We ran DFT-PBEsol on Br2 Cs5 F2 H1 (C2/m, monoclinic) and found that its mean electronic relative permittivity is 2.745 and its long-wavelength refractive index (mean over directions) is 1.657. We ran DFT (r2SCAN) on Cu1 O1 Sc2 (R3m, rhombohedral) (+3% biaxial strain in the (0001) plane) (remark: without LO-TO splitting) and found that its highest zone-center phonon is 326 cm⁻¹.